At the r2SCAN level, a Ga atom (bonded to 5 O; 2.51 Å from the defect) at interstitial H (charge +1; as a hydroxyl; nearest metals Ga at 2.5 Å, In at 2.8 Å, In at 2.9 Å, In at 3.0 Å and In at 3.0 Å) in amorphous InGaZnO$_4$ with a low mass density of 4.75 g cm⁻³ (remark: not checked against measurements; a learned potential made the glass; includes a lasting rearrangement of the glass; without the cell's charged background, about 0.2 eV higher per unit of positive charge; with the core hole its sign may differ) shows an initial-state gallium 1s core-electron binding energy minus its mean value in the film without defects of 0.07 eV and an initial-state ΔBE(Ga 1s) vs. the same atom without the defect of 0.17 eV.